Calculated properties

crystal & system & functional & remark & energy of molecular adsorption, with negative values meaning bound [eV] \\
\hline
clean Mo(110) & (cyclopentadienyl)trimethoxohafnium adsorbed, 1.12 nm² supercell & RPBE//r2SCAN+rVV10 & not checked against measurements & -0.40 \\
amorphous SiO$_2$ surface with an OH density of 4.1 nm⁻² & trichloro(cyclopentadienyl)hafnium adsorbed, 1.45 nm² supercell & rev-vdW-DF2//r2SCAN+rVV10 & not checked against measurements; one patch of a glass that a learned potential made; the slab has a lower form & -0.85 \\
clean W(110) & tetrakis(dimethylamido)hafnium adsorbed on a full inhibitor layer of butylamine (bound by BuNH2 → C4H10N* + ½ H2; 6.1 per nm²), less one molecule per cell,, 1.48 nm² supercell & rev-vdW-DF2//r2SCAN+rVV10 & not checked against measurements & -0.52 \\
amorphous Al$_2$O$_3$ surface with an OH density of 7.2 nm⁻² & H2 adsorbed on a full inhibitor layer of bis(dimethylamino)dimethylsilane (bound by SiMe2(NMe2)2 + H* → SiC4H12N* + C2H7N; 1.8 per nm²), 1.11 nm² supercell & ωB97M-V//r2SCAN+rVV10 & r2SCAN+rVV10 missed its lab check on layers' densities and losses; one patch of a glass that a learned potential made; the slab has a lower form & -0.15 \\
a-Si$_3$N$_4$ surface bearing 4.3 NH$_2$ groups and 4.3 NH groups per nm² & pivalic acid adsorbed, 1.16 nm² supercell & ωB97M-V//r2SCAN+rVV10 & not checked against measurements; one patch of a glass that a learned potential made; the slab has a lower form & -1.02 \\
amorphous HfO2 with 6.7 OH per nm² & dichlorobis(cyclopentadienyl)hafnium adsorbed on a full inhibitor layer of (dimethylamino)trimethylsilane (bound by SiMe3(NMe2) + H* → SiC3H9* + C2H7N; 2.5 per nm²), 1.19 nm² cell & HSE06-D3(BJ)//r2SCAN+rVV10 & not checked against measurements; one patch of a glass that a learned potential made & -0.95 \\
OH-covered wurtzite CoO(0001) (5.7 bridging OH/nm²) as a model for the native oxide on Co & bis(ethylcyclopentadienyl)ruthenium adsorbed on a full inhibitor layer of acetic acid (bound by AcOH + OH* → C2H3O2* + H2O; 5.7 per nm²), 1.40 nm² supercell & optB88-vdW//r2SCAN+rVV10 & not checked against measurements; this method nearly closes the oxide's gap & -0.83 \\
AlN(0001), with NH2 on three in four of the top Al atoms and NH3 on the rest, carrying the product of N-H* + Ru(EtCp)2 → N-Ru(EtCp)* + EtCpH & H2 adsorbed, 1.00 nm² supercell & rev-vdW-DF2//r2SCAN+rVV10 & not checked against measurements; the polar slab has an unscreened field; the precursor's own reaction is doubtful; the reference surface relaxed to a lower form & -0.08 \\
clean Ru(0001) & (2,4-dimethylpentadienyl)(ethylcyclopentadienyl)ruthenium adsorbed on a full inhibitor layer of acetylacetone (enol) (bound by Hacac → C5H7O2* + ½ H2; 2.5 per nm²), less one molecule per cell,, 1.57 nm² supercell & r2SCAN+rVV10 & not checked against measurements & -1.09 \\
bare Cu(111) & RuO4 adsorbed on a full inhibitor layer of benzenethiol (bound by PhSH → C6H5S* + ½ H2; 5.4 per nm²), 1.48 nm² cell & rev-vdW-DF2//r2SCAN+rVV10 & not checked against measurements; the adsorbed precursor is ionized, so this holds only at about one per cell & -0.81 \\
TiN(100) (clean surface) & tricarbonyl(trimethylenemethane)ruthenium adsorbed on a full inhibitor layer of butyltrihydroxysilane (bound by Si(nBu)(OH)3 → SiC4H11O3* + ½ H2; 5.6 per nm²), 1.78 nm² supercell & rev-vdW-DF2//r2SCAN+rVV10 & not checked against measurements; its electronic state is in doubt & -0.32 \\
Si(100)-(2×1), with one H on each dimer atom & tetrakis(dimethylamido)hafnium adsorbed on a full inhibitor layer of butylphosphonic acid (bound by BuPO3H2 + H* → PC4H10O3* + H2; 5.1 per nm²), 1.18 nm² cell & rev-vdW-DF2//r2SCAN+rVV10 & not checked against measurements & -0.61 \\
clean Co(0001) & Mo(C6H6)2 adsorbed, 0.84 nm² supercell & r2SCAN+rVV10 & a structure isn't fully relaxed; crowded by its periodic images; the adsorbed molecule has a nearly broken bond & -2.10 \\
amorphous Ta2O5 with 4.7 OH per nm² & tricarbonyl(trimethylenemethane)ruthenium adsorbed on a full inhibitor layer of aniline (bound by aniline + OH* → C6H6N* + H2O; 3.9 per nm²), less one molecule per cell,, 1.27 nm² cell & HSE06-D3(BJ)//r2SCAN+rVV10 & not checked against measurements; one patch of a glass that a learned potential made; the slab has a lower form & -0.65 \\
bare (001) face of TiSi$_2$ in the C54 structure (Strukturbericht notation) & MoO2Cl2 adsorbed on a full inhibitor layer of acetic acid (bound by AcOH → C2H3O2* + H*; 3.2 per nm²), 1.57 nm² supercell & rev-vdW-DF2//r2SCAN+rVV10 & not checked against measurements; the slab has a lower form & -1.85 \\